DFT results

We ran HSE06 on r2SCAN geometries on an O atom (bonded to 2 In and 1 Ga; 3.97 Å from the defect) at an O vacancy holding two H (charge 0; as two H on metals; the missing O was bonded to 3 Ga; nearest metals Ga at 2.0 Å, Ga at 2.1 Å, Ga at 2.5 Å, Ga at 3.4 Å and In at 3.5 Å) in amorphous indium gallium oxide with an atomic In:Ga ratio of 1:5 (remark: such values missed their lab check; a learned potential made the glass) and found that its ¹⁷O NMR quadrupolar coupling parameter C_Q is 4.61 MHz.

We ran hybrid DFT (HSE06) on zirconium replacing aluminum adjacent to zirconium replacing aluminum in w-AlN (charge -1, spin 1/2, about Cs symmetry, nucleus: Zr with 5 N at 2.10 to 2.79 Å, part of the defect, 2.79 Å from the atom with the most spin) (remark: hardly checked against measurements for such a metal; much of the isotropic part may be the PAW potential's error; the isotropic part is numerically unsure by about 3 MHz; the orbital term is left out, and may be large; the isotropic part lacks core polarization) and found that its isotropic hyperfine parameter a for zirconium-91 is -13.7 MHz.